Calculations on a vacuum-separated ZrO2 (101) slab containing 6 cation planes and constructed from the tetragonal structure (space group P42/nmc) (indices referred to a 3.6 × 3.6 × 5.2 Å cell, clean surfaces, 2 Al substituting for Zr and 1 O vacancy per 45 Å² surface cell, dopants in the second cation layer from the surface) with PBEsol on r2SCAN+rVV10 geometries (remark: not checked against measurements) yield a reaction energy for Al doping from corundum with monoclinic ZrO2 as the by-product of 0.638 eV per Al and a Δ(E_vac,near − E_vac,far) on doping (faces near to and far from the dopants) of -0.71 eV.
With harmonic transition-state theory on r2SCAN+rVV10//rev-vdW-DF2, we obtain for the reaction Ti(N(CH3)2)2Cl2* → Ti(N(CH3)2)Cl2* + N(CH3)2* on Si-terminated C54-TiSi2(111) precovered with 17.6 Si per nm² (1.36 nm² cell) (remark: the same calculation in rev-vdW-DF2 missed its lab check on clean surfaces' barriers; the surface itself rearranges; the layer rearranges into a lower form than its reference; the layer has a lower arrangement that the search missed; the saddle has no imaginary mode on a rigid slab; counts from the reactant's rearranged layer; the search may have missed a lower arrangement of the layer; DFT didn't follow the whole path) a log10 k_fwd (s⁻¹) at 200 °C of 9.5, a log10 k_fwd (s⁻¹) at 300 °C of 9.9, a log10 k_fwd (s⁻¹) at 400 °C of 10.2 and a log10 of the site-normalized backward rate constant in s⁻¹ at unit coverages, 300 °C of -2.6.
Calculations on osmium dioxide (P4_2/mnm) (crystal structure from r2SCAN) with HSE06 + Boltzmann transport with a constant relaxation time (remark: the same calculation in r2SCAN missed its lab check on Hall coefficients for a constant mean free path; a component's sign depends on the scattering that is assumed) yield an ordinary low-field Hall coefficient RH for B ∥ a at 295 K (negative for electrons) of 4.68 ×10⁻¹⁰ m³/C, an ordinary weak-field Hall coefficient at 295 K with the field along the c axis (negative for electron-like carriers) of -2.62 ×10⁻¹⁰ m³/C and a direction-averaged initial slope dρ_H/dB of the ordinary Hall resistivity at 295 K (negative if electron-like) of 2.25 ×10⁻¹⁰ m³/C.
Calculations on NH2(ads) → NH(ads) + H(ads) on the Ir(211) surface with rev-vdW-DF2 yield a N-H bond length in the transition state (breaking bond) of 1.48 Å, a TS imaginary mode frequency with a frozen slab (absolute value) of 1330 1/cm, a net Bader charge on the adsorbate in the activated complex of -0.39 e and a ZPE correction to Ea,fwd of -0.24 eV.
With r2SCAN+rVV10, we obtain for a substrate-free Hf0.5Zr0.5O2 film with a thickness of 8 cation layers, cut parallel to the (011) plane of the polar Pca21 crystal (polar axis c, Hf and Zr in alternate planes, in-plane lattice relaxed, with areas as cut, with 1 × (OH⁻ added on the positive face and H⁺ added on the negative face) per 37 Å² cell) (remark: not checked against measurements) a mean M–(μ_2-O) bond distance on the face with negative bound charge of 2.04 Å, a Bader charge averaged over O atoms bound to 2 cations on the face with negative polarization charge of -1.31 e, a mean M–(μ_3-O) bond distance on the face with negative bound charge of 2.11 Å, a Bader charge averaged over O atoms bound to 3 cations on the face with negative polarization charge of -1.31 e, a d_avg(OH–cation) for 2-fold coordination at the negative polar surface of 2.20 Å and a ⟨q_Bader⟩ for OH coordinated by 2 cations on the negative polar face of -0.71 e.
Calculations on V_O near the a-HfO2/a-InGa3Zn2O8 interface (6.3 Å into the amorphous InGa3Zn2O8 from interface 1, total charge +1, reaction: H in the O vacancy → the vacancy + H on a nearby anion) with HISS + transition-state theory with a kT/h prefactor (remark: one path at one site in one model; not checked against measurements) yield a lg(kf/s⁻¹), ZPE-corrected, at 125 °C of -3.4 and a lg(kf/s⁻¹), ZPE-corrected, at 400 °C of 3.5.
With DD-PBE0 on HSE06 geometries, we obtain for C on N's site next to a vacancy of O in Si2N2O (Cmc21) (charge 0, spin 1/2, about C1 symmetry, nucleus: Si with 1 O at 1.63 Å, 2 N at 1.72 Å and 1 C at 1.82 Å, 1.82 Å from the atom with the most spin) (remark: the isotropic part lacks core polarization) a Si-29 contact hyperfine constant of 37.8 MHz and an A_dip(²⁹Si) (A∥ = A_iso + 2A_dip) of 0.94 MHz.
With r2SCAN+rVV10, we obtain for a full inhibitor layer of butanethiol (bound by BuSH + OH* → C4H9S* + H2O) on amorphous HfO2 with 6.7 OH per nm² (1.19 nm² cell, 3.3 molecules per nm²) (remark: one patch of a glass that a learned potential made) a highest occupied Kohn-Sham eigenvalue of the slab, measured from the vacuum level of -5.71 eV and a conduction band minimum of the slab relative to vacuum of -1.85 eV.
With B2GP-PLYP-D3(BJ)//ωB97X-D3(BJ), we obtain for gaseous CCl2 (name: dichloromethylene) a VIE of 9.90 eV, an adiabatic ionization energy (AIE) of 9.02 eV and an AEA of 1.62 eV.
Calculations on the reaction cyclo[CH(CH(CH3)2)CH2CH2CH(CH3)CH2CH2]* → cyclo[C(CH(CH3)2)CH2CH2CH(CH3)CH2CH2]* + H* on Ru(10-11) with r2SCAN+rVV10//rev-vdW-DF2 (remark: the same calculation in rev-vdW-DF2 missed its lab check; a lower path, on which other bonds change too, may exist) yield an ETS − EIS, with the adsorbed reactant as initial state of 1.27 eV and a transition-state energy referenced to the vapor-phase reactant of -0.26 eV.
With scalar-relativistic r2SCAN, we obtain for an isolated pair of neutral Br atoms (lowest electronic state found, spin-unrestricted) (remark: spin-contaminated, so the true ground state's may differ) a difference between the numbers of majority- and minority-spin electrons at 0.4 Å of 0.00.
Calculations on SiGe (F-43m) with Ga on 6.25% of the Si sites (1.5×10²¹ cm⁻³) (ordered alloy, periodic array of neutral dopants, at the undoped r2SCAN lattice, no spin-orbit coupling) with TASK on r2SCAN geometries (remark: not checked against measurements) yield an energy difference between the valence band edge and the Fermi level (Ev − EF) of 0.471 eV and a Fermi level position below the conduction band minimum of 1.490 eV.